Calculated properties

Q: What does RPBE ΔSCF on r2SCAN+rVV10 geometries give for a surface Rh atom (bonded to 9 Rh, and to C of the adsorbate; 0.1 Å above the adsorbate-free surface's top heavy atom) beside the adsorbed product of the step Me* → CH2* + H* (earlier: Me is adsorbed alone) on adsorbate-free Rh(111) (coverage 1.01 per nm²) (remark: the product may have lower forms)?
A: The core-level Rh 3d5/2 binding energy (from the Fermi level, calibrated to one measured line) is 307.09 eV and the core-level Rh 3d5/2 binding-energy shift (relative to the substrate's own line) is -0.13 eV.